First-principles data

formula & space group & system & method & remark & result \\
\hline
zinc-blende ZnS(110) bearing a full H$_{2}$S layer (one per top Zn) that is one-third dissociated to SH and H & - & reaction S-H* + Si2Cl6 → S-Si(SiCl3)Cl2* + HCl (first ligand exchange; SiCl3 = trichlorosilyl), surface supercell of 1.22 nm² & transition-state theory on HSE06-D3(BJ)//r2SCAN+rVV10 & r2SCAN+rVV10 missed its lab check on barriers; the reference surface relaxed to a lower form & log10 of the reaction rate per free site in s⁻¹ from the gas at 1 Torr and 100 °C -1.2; log10 of the reaction rate per free site in s⁻¹ from the gas at 1 Torr and 200 °C -1.1; log10 of the reaction rate per free site in s⁻¹ from the gas at 1 Torr and 300 °C -1.0; log10 of the reaction rate per free site in s⁻¹ from the gas at 1 Torr and 400 °C -0.9; log10[k(100 °C)/s⁻¹], starting from the adsorbed state 3.5; log10[k(200 °C)/s⁻¹], starting from the adsorbed state 5.2 \\
bare Ru(0001) & - & N atom (bonded to 2 C and Mo, and to Ru of the surface) of intact adsorbed Mo(NtBu)2(NMe2)2, coverage 0.63 per nm² & RPBE ΔSCF on r2SCAN+rVV10 geometries & not checked against measurements; partly dissociated, with a bond stretched by over 18% & core-level N 1s binding-energy shift (relative to N bonded to 2 C and Mo in gaseous Mo(NtBu)2(NMe2)2, after adding the adsorbate-free surface's work function) -0.20 eV \\
the reaction IrF6* → IrF5* + F* on Ir(111) precovered with 4.8 C2H5 per nm² & - & 1.03 nm² cell & harmonic transition-state theory on RPBE//rev-vdW-DF2 & may be too fast, as any rise to the separated fragments isn't counted & log10 of the forward rate constant in s⁻¹ at 200 °C 2.8; log10 of the forward rate constant in s⁻¹ at 300 °C 4.4; log10 of the forward rate constant in s⁻¹ at 400 °C 5.6; common logarithm of the reaction probability per surface collision from the gas phase at 300 °C, layer blocking not included -11.9 \\
hexagonal La2O3 & P-3m1 & N on O's site next to N on O's site, charge +2, spin 1, on the O site with 6 La at a mean 2.73 Å and the O site with 4 La at a mean 2.39 Å, about Cs symmetry, nucleus: O with 4 La at 2.36 to 2.42 Å, 3.15 Å from the atom with the most spin, mean of 2 alike & PBEsol on HSE06 geometries & - & ¹⁷O isotropic hyperfine coupling constant -1.13 MHz; anisotropic ¹⁷O hyperfine coupling constant b (A∥ = a + 2b) -0.86 MHz; Voronoi spin population of the atom 0.019 electrons \\
antipolar o-Hf$_{0.5}$Zr$_{0.5}$O$_{2}$ (Pbca) with 3.12% of cation sites occupied by Al and 3.12% by P & - & 0 GPa, Hf$_{15}$Zr$_{15}$AlPO$_{64}$ quasirandom supercell, single configuration & HSE06 on r2SCAN+rVV10 geometries & not checked against measurements & computed bandgap energy (counting any defect levels) 5.5 eV \\
bixbyite In2O3 & Ia-3 & Ga on In's site next to Mo on In's site, charge +2, spin 1/2, on the In site with 6 O at a mean 2.19 Å and the In site with 6 O at a mean 2.19 Å, about C1 symmetry, nucleus: O with 1 Mo at 1.95 Å and 3 In at 2.29 to 2.32 Å, 1.95 Å from the atom with the most spin & DD-PBE0 on HSE06 geometries & - & ¹⁷O isotropic hyperfine coupling constant -3.19 MHz; anisotropic ¹⁷O hyperfine coupling constant b (A∥ = a + 2b) -7.77 MHz; C$_{Q}$(¹⁷O) 2.46 MHz; Voronoi spin population of the atom 0.050 electrons \\
zinc-blende Si$_{0.5}$Ge$_{0.5}$ & - & Ag atom occupying a Si lattice site (Ag$_{\mathrm{Si}}$), an ordered alloy, charge 0, spin 1/2, about Cs symmetry, nucleus: Ge with 3 Si at 2.38 to 2.40 Å and 1 Ag at 2.54 Å, with the most spin, mean of 2 alike & DD-PBE0 on HSE06 geometries & not the lowest state that a search found; not HSE06's ground state; may be spin-contaminated; sensitive to the k-mesh & Voronoi spin population of the atom 0.196 electrons \\
indium zinc oxide (amorphous, 5 In per 1 Zn) & - & O atom (bonded to 4 In at 2.10 to 2.27 Å), defect-free quenched configuration #7 & HSE06 on r2SCAN geometries & such values missed their lab check; a learned potential made the glass & NQCC C_Q for ¹⁷O 2.06 MHz \\
CuI* → Cu* + I* step on aluminum-terminated θ-CuAl$_{2}$(001) carrying an extra 15.7 adsorbed Al per nm² & - & A = 1.46 nm² & harmonic transition-state theory on optB88-vdW//rev-vdW-DF2 & the same calculation in rev-vdW-DF2 missed its lab check on clean surfaces' barriers; the surface itself rearranges; it may split as it lands & log10 of the forward rate constant in s⁻¹ at 200 °C 12.0; log10 of the forward rate constant in s⁻¹ at 300 °C 12.0; log10 of the forward rate constant in s⁻¹ at 400 °C 12.0 \\
hafnium oxide & Pca2$_{1}$, orthorhombic & H–Ta defect pair (H$_{\mathrm{i}}$–Ta$_{\mathrm{Hf}}$), minimum-energy configuration at every charge state & HSE06 hybrid DFT & not checked against measurements & formation energy change ΔE$_{form}$ of the defect in charge state 0 for a -1.5% hydrostatic change in cell volume -26 meV; formation energy change ΔE$_{form}$ of the defect in charge state 0 for a +1.5% hydrostatic change in cell volume 26 meV; formation energy at -2% (001) biaxial strain relative to the unstrained crystal, q = 0 -62 meV; formation energy at +2% (001) biaxial strain relative to the unstrained crystal, q = 0 21 meV; formation energy change ΔE$_{form}$ of the defect in charge state 0 (uniaxial stress ∥ [100], -1% strain) -28 meV; formation energy change ΔE$_{form}$ of the defect in charge state 0 (uniaxial stress ∥ [100], +1% strain) 24 meV \\
In-Ga-Zn oxide (amorphous, 1:4:1 metal atomic ratio) & - & Zn atom (bonded to 5 O; 3.78 Å from the defect) at interstitial H (charge -1; as a hydroxyl; nearest metals Ga at 2.5 Å, In at 2.7 Å, In at 2.8 Å, In at 3.2 Å and Ga at 3.2 Å) & r2SCAN meta-GGA & not checked against measurements; a learned potential made the glass; metals trap two of the electrons, and in HSE06 such forms are almost never as stable as charge +1; without the cell's charged background, about 0.2 eV higher per unit of positive charge; with the core hole its sign may differ & initial-state zinc 1s core-electron binding energy minus its mean value in the film without defects -0.07 eV; initial-state chemical shift of the Zn 1s XPS binding energy from the same atom's defect-free value 0.04 eV \\
Al$_{0.67}$Sc$_{0.33}$N:As (wurtzite, 8.33% of anion sites substituted) & - & zero stress, one Al$_{32}$Sc$_{16}$N$_{44}$As$_{4}$ special quasirandom structure (SQS), single-domain & r2SCAN meta-GGA & not checked against measurements & piezoelectric stress coefficient e$_{33}$ 1.62 C/m2; piezoelectric stress coefficient e$_{31}$ -0.53 C/m2; piezoelectric stress coefficient e$_{15}$ -0.23 C/m2; effective e$_{31}$ of a clamped film -1.23 C/m2 \\